Computed values

According to PBEsol+SOC, a (1 1 0)-oriented FeCo$_{4}$Al$_{3}$ surface (P4/mmm, #123) (4.0 Å thick layer) has a magnetization M of 0.7 Bohr magnetons per atom. According to GGA-PBEsol, a (11-20)-oriented YCuSe$_{2}$ surface (P3m1, #156) (4.0 Å thick layer) has a surface formation energy of 0.6 J/m2. At the r²SCAN level, a (0 0 1)-oriented LaVO$_{4}$ surface (I4$_{1}$/a, #88) (14.8 Å thick layer) shows an ionization energy of 7.1 eV. At the GGA-PBEsol level, a neutral Ge-on-Ti antisite (site 1 of 3) in Ti3GeO8 (P2) (24-atom cell) shows a calculated widest band gap in the vicinity of the Fermi level of 2.280 eV and a calculated E$_{gap}$ (HOMO-LUMO) of 2.280 eV. According to GGA-PBEsol, YFeB (P4/nmm) has a magnetization M of 0.3 Bohr magnetons per atom. According to GGA-PBEsol, Sc3ZnN (R-3c) has an a of 6.136 Å, a length of lattice vector c of 15.08 Å, a crystal density of 4.341 g/cc, an average nearest-neighbor distance of 2.307 Å and an average distance from Zn to its 3 nearest neighbors of 2.766 Å. At the LAK level, Sr$_{3}$Sn$_{2}$GeF$_{18}$ (R32, #155) shows a calculated band gap of 6.5 eV. According to r²SCAN, a neutral Te-on-Se antisite in Cd6S2Se3Te (P31m) (36-atom cell) has an average displacement of first-nearest-neighbor atoms away from the defect site of 0.133 Å and a largest host-atom relaxation distance of 0.164 Å. According to r²SCAN, Bi$_{\mathrm{Sb}}$ in ordered ZnSnP$_{1.5}$Sb$_{0.5}$ (C2, #5) (on 1 of 4 sublattice sites) has a substitutional energy of 0.5 eV. According to MACE-MPA-0 (machine-learned potential), TiTe$_{4}$ (P4/mcc, #124) has a Voigt–Reuss–Hill shear modulus of 22.53 GPa, an E$_{VRH}$ of 55.09 GPa, an elastic modulus C$_{11}$ of 80.20 GPa, an elastic modulus C$_{12}$ of 27.29 GPa, an elastic modulus C$_{13}$ of 9.48 GPa and an elastic modulus C$_{33}$ of 55.38 GPa. According to rev-vdW-DF2, an ultrathin sheet of SnTaVS$_{6}$ (Cm, #8) (2 layers thick) has a magnetization M of 0.1 Bohr magnetons per atom. At the GGA-PBEsol level, PbSbO2Cl (Cmcm) shows an enthalpy of formation of -1.4 eV atom⁻¹. According to WC, the (110) surface of La3Pd2Au3 (Cmcm) (7.7 Å film) (remark: doubtful: it includes the strain energy of another functional's geometry) has a surface formation energy of 1.4 J/m2. At the GGA-PBEsol level, ordered BaMgSi$_{0.5}$Ge$_{0.5}$ (Pmc2$_{1}$, #26) shows a bulk elastic modulus of 38 GPa. According to rVV10, ordered HgS$_{0.5}$Se$_{0.25}$Te$_{0.25}$ (Amm2, #38) has a calculated band gap of 0.0 eV. At the GGA-PBEsol level, Sb$_{\mathrm{Se}}$ (site 3 of 3) in BaSe$_{3}$ (Pc, #7) (on 1 of 24 sublattice sites) shows an average distance from the dopant site to its nearest neighbor of 2.546 Å and a ΔV$_{atom}$/V$_{atom}$ of -1.173 %. At the r²SCAN level, Sn$_{\mathrm{Ge}}$ (site 2 of 2) in La$_{5}$Ge$_{2}$Te (Fmmm, #69) (on 1 of 8 sublattice sites) shows a mean density of states in a window of roughly ±0.4 eV centred on E$_{F}$ of 1.077 states/eV per atom. According to r²SCAN, Ir$_{\mathrm{Se}}$ (site 2 of 2) in 2H ε-GaSe (25% Ir-doped) (remark: doubtful: the moment doesn't fit the electron count, so bands are partly filled on this k-mesh) has a net μ$_{spin}$ per cell of 0.526 μ_B and a largest local spin magnetic moment μ$_{spin}$ of 0.536 μ_B. At the GGA-PBEsol level, a (1 0 0)-oriented Zr$_{3}$Nb$_{2}$N$_{5}$ surface (C2/m, #12) (13.8 Å thick layer) shows a surface formation energy of 2.8 J/m2. According to HSE06+D3, an ultrathin sheet of ordered GaSe$_{0.75}$S$_{0.25}$ (Pmc2$_{1}$, #26) (2 layers thick) (remark: doubtful) has an E$_{vac}$ − E$_{CBM}$ of 3.6 eV. At the r²SCAN+D3(BJ) level, a (1 0 0)-oriented Au$_{2}$Ag surface (Cmcm, #63) (6.1 Å thick layer) shows a surface formation energy of 1.4 J/m2. According to optPBE-vdW, In$_{\mathrm{Sb}}$ in Zr$_{5}$Sb$_{3}$As (P6$_{3}$/mcm, #193) (on 1 of 12 sublattice sites) has a mean density of states in a window of roughly ±0.4 eV centred on E$_{F}$ of 0.548 states/eV per atom. According to PET-OMat-S (machine-learned potential), ordered In$_{3}$Te$_{1.5}$Se$_{0.5}$S$_{2}$ (P1, #1) has an atomic volume of 27 Å3/atom. According to GGA-PBEsol, Sb$_{\mathrm{Bi}}$ in Sr$_{3}$BiO$_{6}$ (R-3, #148) (on 1 of 4 sublattice sites) has a substitutional energy of -2.5 eV. At the GGA-PBEsol level, arsenic substituting for germanium (As_{Ge}) in PdBaSiGe2 (No. 107) (substituted fraction x = 1/10) shows a mean density of states in a window of roughly ±0.4 eV centred on E$_{F}$ of 0.344 states/eV per atom. At the MACE-MPA-0 (machine-learned potential) level, V$_{\mathrm{Sc}}^{×}$ (14-fold site) in Sc$_{4}$O (Pm-3m, #221) (35-site supercell, μ_O at the O-rich limit) shows a defect formation energy of 0.4 eV. According to r²SCAN, a (1 1 0)-oriented Hf$_{3}$MnIr$_{2}$ surface (P4/mmm, #123) (4.6 Å thick layer) has a magnetization M of 0.5 Bohr magnetons per atom. At the r²SCAN level, a neutral Ge vacancy in La2RhAl4Ge2 (C2/m) (36-atom cell) shows a mean density of states in a window of roughly ±0.4 eV centred on E$_{F}$ of 0.423 states/eV per atom. At the GGA-PBEsol level, Rh$_{\mathrm{Pd}}^{×}$ (site 1 of 3) in Ca$_{4}$RhPd$_{3}$ (P4/mmm, #123) (supercell of 32 atoms) shows a mean density of states in a window of roughly ±0.4 eV centred on E$_{F}$ of 0.400 states/eV per atom. According to HSE, Vac$_{\mathrm{Si}}^{×}$ in Ta$_{2}$VC$_{2}$Si (I4mm, #107) (supercell of 30 atoms) has a mean density of states in a window of roughly ±0.4 eV centred on E$_{F}$ of 0.251 states/eV per atom. According to r²SCAN, YRuCo$_{2}$Ga$_{4}$ (R-3m, #166) has an a of 4.050 Å and a length of lattice vector c of 25.87 Å. According to HISS, a (0 1 0)-oriented ScZr$_{4}$In surface (Cmmm, #65) (14.1 Å thick layer) has an E$_{vac}$ − E$_{F}$ of 3.9 eV.